Calculated properties

Na2GaIO6 [P21/c] by DD-r2SCANH with spin-orbit coupling -> calculated bandgap energy 4.0 eV